With r2SCAN meta-GGA, we obtain for RhAuCu4 in Pmmm (+3% biaxial strain in the (001) plane) a longest Au bond length in the first coordination shell of 2.846 Å and an out-of-plane strain normal to (001) of -3.815 %.
Calculations on monoclinic AgAuS2 in C2/m (+0.75% equibiaxial strain in (010)) with r2SCAN+D3(BJ) yield a longest Au bond length in the first coordination shell of 2.373 Å and an out-of-plane strain normal to (010) of -0.357 %.
Calculations on orthorhombic AuIn2 in Pnma with r2SCAN meta-GGA yield a longest Au bond length in the first coordination shell of 3.177 Å.
With GGA-PBEsol, we obtain for orthorhombic CrAu5 in Cmmm (-3.6% [010] uniaxial strain) a longest Au bond length in the first coordination shell of 2.922 Å and an average transverse strain of 1.720 %.
Calculations on PdCu3Au in Cm (at 8 GPa) with r2SCAN meta-GGA yield a longest Au bond length in the first coordination shell of 2.716 Å and a relative change in volume ΔV/V_0 of -4.290 %.
With r2SCAN meta-GGA, we obtain for orthorhombic Pt2Ag5Au5 in Pmmm (-1% [010] uniaxial strain) a longest Au bond length in the first coordination shell of 2.919 Å and an average transverse strain of 0.415 %.
Calculations on AuPTe in Cm (-2.4% uniaxial strain along [010]) with GGA-PBEsol yield a longest Au bond length in the first coordination shell of 3.133 Å and an average transverse strain of 0.942 %.
Calculations on orthorhombic VAu2 in Cmcm (+3.6% equibiaxial strain in (010)) with GGA-PBEsol yield a longest Au bond length in the first coordination shell of 2.951 Å and an out-of-plane strain normal to (010) of -2.241 %.
Calculations on orthorhombic HfTiAu8Zn6 in Cmmm (-1.2% [100] uniaxial strain) with r2SCAN meta-GGA yield a longest Au bond length in the first coordination shell of 3.432 Å and an average transverse strain of 0.604 %.
Calculations on orthorhombic Fe2PtAu3Ir2 in Pmmm (+0.8% equibiaxial strain in (010)) with GGA-PBEsol yield a longest Au bond length in the first coordination shell of 2.787 Å and an out-of-plane strain normal to (010) of -1.039 %.
With GGA-PBEsol, we obtain for Co2Au3In2Bi in Pmm2 (at 12 GPa) a longest Au bond length in the first coordination shell of 3.280 Å and a relative change in volume ΔV/V_0 of -11.71 %.
Calculations on monoclinic Ag5Au2 in C2/m (-2% equibiaxial strain in (100)) with r2SCAN meta-GGA yield a longest Au bond length in the first coordination shell of 2.956 Å and an out-of-plane strain normal to (100) of 2.915 %.
With GGA-PBEsol, we obtain for orthorhombic FeAu2In in Pmmm (+1.5% [100] uniaxial strain) a longest Au bond length in the first coordination shell of 2.879 Å and an average transverse strain of -0.570 %.
Calculations on monoclinic AuSn4InSb4 in P2 (4.5 GPa) with GGA-PBEsol yield a longest Au bond length in the first coordination shell of 2.886 Å and a relative change in volume ΔV/V_0 of -6.269 %.
With HSE06+D3, we obtain for monoclinic C8H20AuF6N4P in C2/m (3 GPa) a longest Au bond length in the first coordination shell of 2.040 Å and a relative change in volume ΔV/V_0 of -12.99 %.
Calculations on monoclinic Na2AuCoO4 in Pm (8 GPa) with GGA-PBEsol yield a longest Au bond length in the first coordination shell of 1.972 Å and a relative change in volume ΔV/V_0 of -15.10 %.